Simulation summary

1. Ag1 Au1 La1 Y3 (space group I4/mmm): DFT-PBEsol B0 53 GPa
2. Cr1 F4 Na2 (space group P2₁/c), substitutional bromine on the fluorine site (3-fold site), substitution level 1/16: r²SCAN+rVV10 total magnetic moment per cell 16 Bohr magnetons, largest single-site spin moment (m_max) 3.291 Bohr magnetons